DFT results

Crystal & Symmetry & System & Functional & Computed band-gap energy [eV] \\
\hline
niobium lead carbide Nb$_4$PbC$_2$ & R-3m, no. 166 & on the lattice of Nb4GaC2 & HSE & 0.0 \\
CsPbInCl6 & P312 & - & mTASK & 5.1 \\
In$_2$BaB$_2$O$_7$ & Cmcm, no. 63 & on the lattice of BaGa2B2O7 & r²SCAN & 3.5 \\
In$_8$AsP$_3$Sb$_4$ & C2, no. 5 & - & r²SCAN & 0.3 \\
Sn3SiO8 & I-42m & - & r²SCAN & 2.1 \\
ScAgHfS4 & Imma & - & revPBE0 & 2.3 \\
barium strontium bismuth oxide BaSr$_2$Bi$_2$O$_6$ & I4/mmm, no. 139 & - & GW (G0W0@r²SCAN) & 1.3 \\
Zr$_3$PtS$_6$Se$_2$ & R-3m, no. 166 & - & GFN1-xTB (tight binding) & 0.0 \\